{"compound": "MnP-type IrSi", "space_group": "Pnma", "method": "r²SCAN", "G [GPa]": 95, "elastic modulus [GPa]": 250}
{"compound": "ordered SiTe0.5S1.5", "space_group": "P21", "method": "r2SCAN+rVV10", "G [GPa]": 10, "elastic modulus [GPa]": 24}